TlGaF4 (I-4m2) by GGA-PBE => direction-averaged hole mass mh (harmonic mean) 1.507 mₑ
PbGe2 (P-3m1) by GGA-PBEsol => density ρ 6.839 g/cm3, mean NN distance 2.535 Å, unit cell dimension a 4.304 Å, c-axis length 10.67 Å, average Pb-site bond length (4 nearest neighbors) 2.759 Å
GeC (Pm) by r²SCAN => unit cell dimension a 5.093 Å, lattice constant b 2.802 Å, c-axis length 10.54 Å, density ρ 5.608 g/cm3, mean NN distance 1.798 Å, β angle of the conventional unit cell 91.38 deg
MoWO₆, sheet, -2% uniaxial strain in its plane, at right angles to a shortest lattice vector by HSE06@PBE => theoretical E_gap 2.37 eV
WCaBa₂S₆ (I4/m), +3% biaxial strain in the (100) plane, other dimensions held by GGA-PBEsol (remark: doubtful: the gap is so narrow that the bands may be inverted) => direction-averaged hole mass mh (harmonic mean) 0.357 mₑ
AlIn₄N₅ (R3m) by PET-OMAD-S (machine-learned potential) => heat of formation -0.23 eV per atom
TiSi2O6 (C2) by GGA-PBE (remark: without LO-TO splitting) => maximum zone-center phonon frequency (no LO-TO splitting) 1094 cm-1
HfMo3N4 (P2/m), +4.5% shear strain between [001] and [010] by MS2 => electronic density of states near the Fermi level (within about 0.2 eV) 0.426 states/eV per atom
Ga₂NP (P3m1) by DFT-LDA => electronic density of states near the Fermi level (within about 0.2 eV) 0.220 states/eV per atom
GaBN₂ (P-62m), at 2 GPa by HSE06@PBE => theoretical E_gap 3.31 eV
Bi4AsO4Br (C2/m), -1% biaxial strain in the (001) plane by GGA-PBE => unit cell dimension a 12.80 Å, lattice constant b 3.893 Å, c-axis length 8.202 Å, density ρ 8.835 g/cm3, mean NN distance 2.438 Å, shortest Bi–X distance (X in the first shell) 2.231 Å
Bi₂Rb₃ (C2/c), on the lattice of Cs3Bi2 by GGA-PBEsol => electronic density of states near the Fermi level (within about 0.2 eV) 1.005 states/eV per atom
Ge₂ZnH₆ (I4/mmm) by r²SCAN (remark: doubtful: it includes the strain energy of another functional's geometry) => heat of formation 0.61 eV per atom
ZrCdAu₆Se₆ (R3), +1.5% biaxial strain in the (0001) plane, other dimensions held by GLLB-SC => theoretical E_gap 1.27 eV
rock-salt AgBr (Fm-3m) by r²SCAN => elastic constant C44 7.33 GPa, VRH Poisson's ratio 0.397, longitudinal wave velocity of the polycrystalline aggregate 3.040 km/s, S-wave velocity of the polycrystalline material 1.256 km/s, Debye temperature from elastic constants 146.1 K [measured: C44 = 7.2 GPa (bromyrite, single crystal, 299 K), Poisson's ratio = 0.399 (rock salt, single crystal, 300 K, Hill average of measured single-crystal constants, ultrasonic pulse), longitudinal speed of sound = 3.06 km/s (low temperature, LA phonon velocity near zone centre), Debye temperature = 140 K (calorimetric, fit at T near theta/2)]
AlCu₂Ag (F-43m) by GGA-PBE => heat of formation -0.07 eV per atom